Simulation summary

Crystal  Space group  Case  Theory  Remark  Result
antifluorite dilithium selenide  -  uniaxially strained by +2% along [111]  PET-MAD-S 1.6 (machine-learned potential)  -  total energy per atom referenced to zero strain 1.580 meV/atom; longitudinal stress in uniaxial tension (+) or compression (−) 1.351 GPa
rock-salt BaSe  Fm-3m  +0.75% biaxial strain in the (001) plane  PET-MAD-S 1.6+D3(BJ) (machine-learned potential)  -  total energy per atom referenced to zero strain 1.330 meV/atom; mean in-plane stress (negative in compression) 0.759 GPa
fluorite-type AuGa2  -  (001) in-plane biaxial strain of +3%, no out-of-plane cell relaxation  vdW-DF-C09  doubtful  total energy per atom referenced to zero strain 16.71 meV/atom
CaZn2Sb2  P-3m1  (0001) biaxial strain, ε = -1%  r2SCAN+D4  -  total energy per atom referenced to zero strain 1.986 meV/atom; mean in-plane stress (negative in compression) -1.286 GPa
zinc-blende aluminium phosphide  -  (001) in-plane biaxial strain of +1%, no out-of-plane cell relaxation  GFN1-xTB (tight binding)  -  total energy per atom referenced to zero strain 1.984 meV/atom; mean in-plane stress (negative in compression) 1.429 GPa
hcp elemental silver  P63/mmc  (0001) biaxial strain, ε = -0.5%  r2SCAN meta-GGA  doubtful  total energy per atom referenced to zero strain 0.581 meV/atom
2H-carborundum  -  (10-10) biaxial strain, ε = +4.5%  Tersoff (force field)  -  total energy per atom referenced to zero strain 65.31 meV/atom; mean in-plane stress (negative in compression) 20.85 GPa
Sn2GeSi  P-4m2  (001) in-plane biaxial strain of +3.6%, no out-of-plane cell relaxation  DFT (PBEsol)  -  total energy per atom referenced to zero strain 26.43 meV/atom; mean in-plane stress (negative in compression) 3.929 GPa
TiSiC2  P-4m2  (110) in-plane biaxial strain of -2.4%, no out-of-plane cell relaxation  DFT (PBEsol)  -  total energy per atom referenced to zero strain 18.17 meV/atom; mean in-plane stress (negative in compression) -10.70 GPa
fcc palladium  -  (001) biaxial strain, ε = +1.5%  GFN1-xTB (tight binding)  -  total energy per atom referenced to zero strain -0.301 meV/atom; mean in-plane stress (negative in compression) 0.399 GPa
rhombohedral perovskite potassium niobium oxide  -  (0001) biaxial strain, ε = -0.75%  LAK  -  total energy per atom referenced to zero strain 1.640 meV/atom; mean in-plane stress (negative in compression) -2.124 GPa
SrAlSiH  P3m1  (0001) biaxial strain, ε = -1.5%  PET-OMat-S (machine-learned potential)  -  total energy per atom referenced to zero strain 4.277 meV/atom; mean in-plane stress (negative in compression) -2.459 GPa
NaNCO  R3m  (11-20) biaxial strain, ε = +1%  PET-OMat-S (machine-learned potential)  -  total energy per atom referenced to zero strain 0.556 meV/atom; mean in-plane stress (negative in compression) 0.627 GPa
beta-trilithium antimonide  -  uniaxially strained by -1.5% along [111]  r2SCAN meta-GGA  -  total energy per atom referenced to zero strain 1.616 meV/atom; longitudinal stress in uniaxial tension (+) or compression (−) -1.750 GPa
InAlSb2  P-4m2  -2.25% biaxial strain in the (001) plane, other dimensions held  DFT-LDA  -  total energy per atom referenced to zero strain 12.10 meV/atom; mean in-plane stress (negative in compression) -2.910 GPa
ceria (cerium(IV) oxide)  -  (001) in-plane biaxial strain of +2%, no out-of-plane cell relaxation  r2SCAN meta-GGA  -  total energy per atom referenced to zero strain 13.58 meV/atom; mean in-plane stress (negative in compression) 8.595 GPa
tetragonal platinum monosulfide  -  uniaxial [001] strain of -2.25%, laterally clamped  revTPSS  -  total energy per atom referenced to zero strain 9.499 meV/atom; longitudinal stress in uniaxial tension (+) or compression (−) -7.339 GPa
cubic BaF2  Fm-3m  -2.4% uniaxial strain along [001]  WC  -  total energy per atom referenced to zero strain 2.354 meV/atom; longitudinal stress in uniaxial tension (+) or compression (−) -1.580 GPa
wurtzite germanium carbide  -  (0001) biaxial strain, ε = +1%  GFN1-xTB (tight binding)  -  total energy per atom referenced to zero strain 2.930 meV/atom; mean in-plane stress (negative in compression) 3.723 GPa
MgZnO2  P4/mmm  +1.6% biaxial strain in the (110) plane  r2SCAN meta-GGA  -  total energy per atom referenced to zero strain 4.155 meV/atom; mean in-plane stress (negative in compression) 4.279 GPa
Heusler LiPd2Ge  -  uniaxially strained by -3% along [001]  DFT (PBEsol)  doubtful  total energy per atom referenced to zero strain -0.750 meV/atom
rock-salt barium sulphide  Fm-3m  (001) biaxial strain, ε = +1%  PET-OMAD-S (machine-learned potential)  -  total energy per atom referenced to zero strain 2.167 meV/atom; mean in-plane stress (negative in compression) 1.052 GPa
CuAu-ordered Ga2PAs  P-4m2  (001) biaxial strain, ε = +1.5%  r2SCAN meta-GGA  -  total energy per atom referenced to zero strain 4.025 meV/atom; mean in-plane stress (negative in compression) 1.956 GPa
GaBP2  R3m  shear strain of +3.6% between the [0001] and [1-100] directions  DFT-LDA  -  total energy per atom referenced to zero strain 4.637 meV/atom; σ_shear 2.660 GPa
ZnSiN2  P3m1  +1% biaxial strain in the (10-10) plane  PET-OMAD-S (machine-learned potential)  -  total energy per atom referenced to zero strain 2.404 meV/atom; mean in-plane stress (negative in compression) 3.551 GPa
rock-salt calcia  -  uniaxially strained by -1.5% along [001]  DFT (PBEsol)  -  total energy per atom referenced to zero strain 2.107 meV/atom; longitudinal stress in uniaxial tension (+) or compression (−) -3.359 GPa
blue gold (AuIn2)  -  (001) in-plane biaxial strain of -3%, no out-of-plane cell relaxation  CHGNet 0.3.0 (machine-learned potential)  -  total energy per atom referenced to zero strain 13.87 meV/atom; mean in-plane stress (negative in compression) -3.349 GPa
lanthanum aluminum germanide  I41md  (001) biaxial strain, ε = +1.2%  revPBE  -  total energy per atom referenced to zero strain 2.376 meV/atom; mean in-plane stress (negative in compression) 1.217 GPa
sphalerite zinc(II) selenide  -  uniaxial [111] strain of +2%, laterally clamped  MACE-MPA-0 (machine-learned potential)  -  total energy per atom referenced to zero strain 3.102 meV/atom; longitudinal stress in uniaxial tension (+) or compression (−) 2.062 GPa
alpha-GeTe  R3m  -3% biaxial strain in the (0001) plane  PET-OMAD-S (machine-learned potential)  -  total energy per atom referenced to zero strain 11.10 meV/atom; mean in-plane stress (negative in compression) -2.286 GPa
zinc(II) oxide  F-43m  (001) biaxial strain, ε = +0.75%  optB88-vdW  -  total energy per atom referenced to zero strain 0.278 meV/atom; mean in-plane stress (negative in compression) 0.468 GPa
wurtzite aluminium nitride  -  (0001) biaxial strain, ε = -1%  PET-MAD-S 1.6+D3(BJ) (machine-learned potential)  -  total energy per atom referenced to zero strain 2.989 meV/atom; mean in-plane stress (negative in compression) -4.749 GPa